Be7C2N2 (Fd-3m), (111)-oriented surface by r²SCAN (remark: may be polar) -> surface energy 1.41 J/m²
PtP4F12 (I-43m), (310)-oriented surface by r²SCAN+rVV10 -> surface energy 0.12 J/m²
Cd2ZnTe3 (Cc), (33-1)-oriented surface by r²SCAN+rVV10 -> surface energy 0.39 J/m²
NbMnCo2 (Fm-3m), (211)-oriented surface by r²SCAN -> surface energy 2.83 J/m²
BaCuGa (Pnma), (211)-oriented surface by r²SCAN -> surface energy 0.61 J/m²
La2Bi (I4/mmm), (001)-oriented surface by r²SCAN+rVV10 -> surface energy 0.77 J/m²
Zr6CuAu2 (Fmmm), (113)-oriented surface by r²SCAN -> surface energy 1.79 J/m²
RbKNb2O6 (P4mm), (210) surface by r²SCAN -> surface energy 0.75 J/m²